compound, space group, case, theory, electronic DOS in a window of about ±0.4 eV centered on the Fermi energy [states/eV per atom]
Ca₅SbP₂, #69, "sulfur substituting for phosphorus (SP), 1/8 substitution", HSEsol, 0.247
ZrTi₄Fe₅, #123, "neutral titanium monovacancy (VTi) (site 1 of 2), 40-atom supercell", DFT-PBEsol, 0.619
Ti10BC5Si4, P2/m, -, rMS-RPBEl, 0.318
Mg2IrSi2, P4/mbm, -, OFR2, 0.178